Computed values

Calculations on Au4BaK (P6/mmm) (element: Au) with a learned potential, harmonic, on a structure that the potential relaxed and DFT didn't yield a lowest optical phonon at Γ (negative if imaginary) by a learned potential of 43 cm⁻¹, a highest phonon at Γ without the LO shift by a learned potential of 143 cm⁻¹, a lowest phonon among the waves that double the cell (negative if imaginary) by a learned potential of 14 cm⁻¹, a most imaginary phonon (negative, or 0 if there is none) by a learned potential of 0 cm⁻¹, a top of the phonon spectrum by a learned potential of 144 cm⁻¹ and a mean phonon frequency by a learned potential of 83 cm⁻¹.
With a learned potential, harmonic, on a structure that the potential relaxed and DFT didn't, we obtain for SnRh2Ge (Pmmn) a lowest optical phonon at Γ (negative if imaginary) by a learned potential of 48 cm⁻¹, a highest phonon at Γ without the LO shift by a learned potential of 263 cm⁻¹, a lowest phonon among the waves that double the cell (negative if imaginary) by a learned potential of -52 cm⁻¹, a most imaginary phonon (negative, or 0 if there is none) by a learned potential of -52 cm⁻¹ and a top of the phonon spectrum by a learned potential of 286 cm⁻¹.
With PET-MAD, harmonic, on a structure that the potential relaxed and DFT didn't, we obtain for Cu2Mg3Y (P6/mmm) (element: Y) a lowest optical phonon at Γ (negative if imaginary) by a learned potential of -69 cm⁻¹, a highest phonon at Γ without the LO shift by a learned potential of 412 cm⁻¹, a lowest phonon among the waves that double the cell (negative if imaginary) by a learned potential of -71 cm⁻¹, a most imaginary phonon (negative, or 0 if there is none) by a learned potential of -71 cm⁻¹ and a top of the phonon spectrum by a learned potential of 418 cm⁻¹.
With a learned potential, harmonic, on a structure that the potential relaxed and DFT didn't, we obtain for Zn2Mg2KP3 (R-3m) a lowest optical phonon at Γ (negative if imaginary) by a learned potential of 67 cm⁻¹, a highest phonon at Γ without the LO shift by a learned potential of 368 cm⁻¹, a lowest phonon among the waves that double the cell (negative if imaginary) by a learned potential of 34 cm⁻¹, a most imaginary phonon (negative, or 0 if there is none) by a learned potential of 0 cm⁻¹, a top of the phonon spectrum by a learned potential of 405 cm⁻¹ and a mean phonon frequency by a learned potential of 198 cm⁻¹.
With a learned potential, harmonic, on a structure that the potential relaxed and DFT didn't, we obtain for Ti4N5 (I4/m) a lowest optical phonon at Γ (negative if imaginary) by a learned potential of 131 cm⁻¹, a highest phonon at Γ without the LO shift by a learned potential of 643 cm⁻¹, a lowest phonon among the waves that double the cell (negative if imaginary) by a learned potential of 102 cm⁻¹, a most imaginary phonon (negative, or 0 if there is none) by a learned potential of 0 cm⁻¹, a top of the phonon spectrum by a learned potential of 720 cm⁻¹ and a mean phonon frequency by a learned potential of 414 cm⁻¹.
Calculations on IrAgCs2I6 (Fm-3m) (element: Cs) with a learned potential, harmonic, on a structure that the potential relaxed and DFT didn't yield a lowest optical phonon at Γ (negative if imaginary) by a learned potential of -17 cm⁻¹, a highest phonon at Γ without the LO shift by a learned potential of 175 cm⁻¹, a lowest phonon among the waves that double the cell (negative if imaginary) by a learned potential of -15 cm⁻¹, a most imaginary phonon (negative, or 0 if there is none) by a learned potential of -17 cm⁻¹ and a top of the phonon spectrum by a learned potential of 183 cm⁻¹.
With PET-MAD, harmonic (on a structure that the potential relaxed and DFT didn't), we obtain for BaK3HTe2 (I4mm) (element: Ba) a lowest optical phonon at Γ (negative if imaginary) by a learned potential of 49 cm⁻¹, a highest phonon at Γ without the LO shift by a learned potential of 717 cm⁻¹, a lowest phonon among the waves that double the cell (negative if imaginary) by a learned potential of 30 cm⁻¹, a most imaginary phonon (negative, or 0 if there is none) by a learned potential of 0 cm⁻¹, a top of the phonon spectrum by a learned potential of 782 cm⁻¹ and a mean phonon frequency by a learned potential of 180 cm⁻¹.
With PET-MAD, harmonic (on a structure that the potential relaxed and DFT didn't), we obtain for Ag2Pt2PdLa (Cmmm) (element: La) a lowest optical phonon at Γ (negative if imaginary) by a learned potential of 29 cm⁻¹, a highest phonon at Γ without the LO shift by a learned potential of 246 cm⁻¹, a lowest phonon among the waves that double the cell (negative if imaginary) by a learned potential of -22 cm⁻¹, a most imaginary phonon (negative, or 0 if there is none) by a learned potential of -22 cm⁻¹ and a top of the phonon spectrum by a learned potential of 252 cm⁻¹.
With a learned potential, harmonic, on a structure that the potential relaxed and DFT didn't, we obtain for CdPdLu (P-62m) a lowest optical phonon at Γ (negative if imaginary) by a learned potential of 65 cm⁻¹, a highest phonon at Γ without the LO shift by a learned potential of 180 cm⁻¹, a lowest phonon among the waves that double the cell (negative if imaginary) by a learned potential of 35 cm⁻¹, a most imaginary phonon (negative, or 0 if there is none) by a learned potential of 0 cm⁻¹, a top of the phonon spectrum by a learned potential of 196 cm⁻¹ and a mean phonon frequency by a learned potential of 104 cm⁻¹.
With PET-MAD, harmonic (on a structure that the potential relaxed and DFT didn't), we obtain for GaIBr4Cl4 (C2) a lowest optical phonon at Γ (negative if imaginary) by a learned potential of -29 cm⁻¹, a highest phonon at Γ without the LO shift by a learned potential of 437 cm⁻¹, a lowest phonon among the waves that double the cell (negative if imaginary) by a learned potential of -29 cm⁻¹, a most imaginary phonon (negative, or 0 if there is none) by a learned potential of -29 cm⁻¹ and a top of the phonon spectrum by a learned potential of 439 cm⁻¹.
Calculations on SnInNaTe4 (I-4) (element: In) with PET-OMAD, harmonic (on a structure that the potential relaxed and DFT didn't) yield a lowest optical phonon at Γ (negative if imaginary) by a learned potential of 34 cm⁻¹, a highest phonon at Γ without the LO shift by a learned potential of 185 cm⁻¹, a lowest phonon among the waves that double the cell (negative if imaginary) by a learned potential of 13 cm⁻¹, a most imaginary phonon (negative, or 0 if there is none) by a learned potential of 0 cm⁻¹, a top of the phonon spectrum by a learned potential of 193 cm⁻¹ and a mean phonon frequency by a learned potential of 103 cm⁻¹.
Calculations on HgY4Te3 (Pm-3m) with a learned potential, harmonic, on a structure that the potential relaxed and DFT didn't yield a lowest optical phonon at Γ (negative if imaginary) by a learned potential of 41 cm⁻¹, a highest phonon at Γ without the LO shift by a learned potential of 188 cm⁻¹, a lowest phonon among the waves that double the cell (negative if imaginary) by a learned potential of 34 cm⁻¹, a most imaginary phonon (negative, or 0 if there is none) by a learned potential of 0 cm⁻¹, a top of the phonon spectrum by a learned potential of 188 cm⁻¹ and a mean phonon frequency by a learned potential of 117 cm⁻¹.